Calculated properties

| Crystal | Symmetry | System | Functional | Remark | Work function [eV] | experiment |
|---|---|---|---|---|---|---|
| monoclinic HfTaS₂Se₂ | C2/m | two-dimensional crystal, 2L | HSE06+D3(BJ) | doubtful | 5.04 | - |
| tetragonal LaCuRhGe$_2$ (1 0 0) | I$\bar{4}$m2, No. 119 | d$_{slab}$ = 6.3 Å | HSE06 | - | 3.65 | - |
| tetragonal Ta$_3$Ru$_4$Al (1 1 0) | P4/mmm, No. 123 | d$_{slab}$ = 10.8 Å | r²SCAN+SOC | - | 4.63 | - |
| tetragonal ZrRu$_2$Si$_2$ (1 0 0) | I4/mmm, No. 139 | d$_{slab}$ = 4.1 Å | r2SCAN | - | 4.76 | - |
| cubic manganese ditelluride (MnTe$_2$) | Pa$\bar{3}$, No. 205 | (0 0 1) surface, d$_{slab}$ = 12.6 Å | HSE06 | doubtful: this k-mesh is coarse for a metal | 4.56 | - |
| monoclinic TaWMo$_3$S$_{10}$ | Cm, No. 8 | two-dimensional (2D) nanosheet, 2 monolayers | HSE12s | - | 6.12 | - |
| V2FePt3 | Cmmm | (010) surface, 22.6 Å film | r²SCAN+rVV10 | not the ground state; doubtful: the cells may be in different spin or electronic states, so their differences needn't come from the stated change | 4.75 | - |
| tetragonal Ag$_3$Cu$_7$ (1 0 1) | P4/mmm, No. 123 | d$_{slab}$ = 8.4 Å | vdW-DF2 | - | 4.75 | - |
| Sc3GeTe2 | Fddd | (001) surface, 18.0 Å film | HISS | - | 3.62 | - |
| ZrTiSi | - | (001) surface slab, slab thickness of about 7 Å, indexed in the ordered cell, Zr atoms nearest the surface replaced with Hf | r2SCAN | - | 3.26 | - |
| tetragonal BaScSi (1 0 0) | P4/nmm, No. 129 | d$_{slab}$ = 11.9 Å | LDA | - | 3.04 | - |
| Mo8Cr | I4/mmm | (110) surface, 13.1 Å film | r2SCAN | - | 4.65 | - |
| matlockite-type cerium oxychloride (1 0 0) | - | d$_{slab}$ = 6.0 Å | PBEsol+SOC | - | 2.26 | - |
| tetragonal WTiO$_4$ (1 1 0) | I4$_1$md, No. 109 | d$_{slab}$ = 4.7 Å | HSE06 | - | 5.01 | - |
| rock-salt gadolinium bismuthide (0 0 1) | - | d$_{slab}$ = 12.6 Å | PBEsol | doubtful | 3.99 | - |
| Hf$_2$TiSe$_2$Te$_4$ | - | As$_\text{Te}$ center (next to 3 Hf) in a sheet, 1 in every 12 substituted | HSE06 | doubtful | 5.42 | - |
| MnFe4 | I4/mmm | (001) surface, 14.0 Å film | PBEsol | - | 4.00 | - |
| rhombohedral LaYO$_2$ (11$\bar{2}$0) | R$\bar{3}$m, No. 166 | d$_{slab}$ = 13.4 Å | r2SCAN | - | 2.31 | - |
| Y2NiZn | P4/mmm | (110) surface, 4.8 Å film | HISS | - | 3.24 | - |
| tetragonal BaFeRhP$_2$ (1 0 0) | I$\bar{4}$m2, No. 119 | d$_{slab}$ = 5.8 Å | HSE06 | - | 3.63 | - |
| orthorhombic YZr$_2$Ga (1 1 0) | Cmcm, No. 63 | d$_{slab}$ = 8.3 Å | SCAN+rVV10 | - | 3.25 | - |
| L12 Pd$_3$Ag (1 1 1) | - | d$_{slab}$ = 11.3 Å | r2SCAN | - | 5.05 | - |
| ScPd2Ga | Fm-3m | (110) surface, 11.1 Å film | HSE06 | - | 3.98 | - |
| orthorhombic BaNiSi (0 0 1) | Cmce, No. 64 | d$_{slab}$ = 15.0 Å | GAM | - | 3.71 | - |
| SrCa2Zn3 | P4/mmm | (110) surface, 7.8 Å film | HSE06 | - | 2.99 | - |
| In3AsS2 | Immm | (100) surface, 7.9 Å film | r²SCAN+SOC | doubtful | 4.60 | - |
| tetragonal ScZr$_5$Ru$_4$ (1 1 0) | P4/mmm, No. 123 | d$_{slab}$ = 9.2 Å | SG4 | - | 3.88 | - |
| monoclinic PtPdSe$_4$ | C2/m, No. 12 | two-dimensional (2D) nanosheet, 2 monolayers | optB86b-vdW | - | 5.09 | - |
| cubic lead diselenide (PbSe$_2$) | Pa$\bar{3}$, No. 205 | (1 1 0) surface, d$_{slab}$ = 7.6 Å | HSE12 | doubtful | 5.04 | - |
| rutile VO2 | P42/mnm | (001) surface, 5.6 Å film | PBEsol | - | 4.80 | VO2 (P21/c): work function = 4.81 eV |
| MgY2Ga2 | P4/mbm | (100) surface, 3.7 Å film | HISS+SOC | - | 3.03 | - |
| trigonal TaNbCN (11$\bar{2}$0) | P3m1, No. 156 | d$_{slab}$ = 8.9 Å | r2SCAN | - | 4.31 | - |